Simulation summary

When F on O's site next to interstitial H in HfO2 (space group Pca21) (charge -1, spin 1/2, on the O site with 3 Hf at a mean 2.10 Å, about C1 symmetry, nucleus: Hf with 1 H at 1.98 Å, 6 O at 2.07 to 2.58 Å and 1 F at 2.54 Å, with the most spin) is calculated with DD-PBE0 on HSE06 geometries (remark: hardly checked against measurements for such a metal; this charge is never the stable one; the electron may be partly the host's own; the orbital term is left out, and may be large; the isotropic part lacks core polarization), the isotropic ¹⁷⁷Hf hyperfine coupling a is 42.3 MHz and the axial ¹⁷⁷Hf hyperfine coupling b (A∥ = a + 2b) is 6.32 MHz.